Simulation summary

Compound	System	Method	Remark	Defect effective U parameter centered on charge state +1 [eV]	Defect effective U parameter centered on charge state 0 [eV]
silicon vacancy near the interface of SiO2 with the two polar faces of 4H-SiC in model 3	0.6 Å into the 4H-SiC from interface 1, the Si face, (0001), of 4H-SiC against SiO2, at a site bonded to 3 C + 1 O	r²SCAN	one site in one model; the defect moves or rebonds away from this site; includes a wider rearrangement of the stack; its rebonding leaves an atom further out short of a bond; a broken-symmetry spin state; the same calculation in HSE06 missed its lab check	0.95	0.23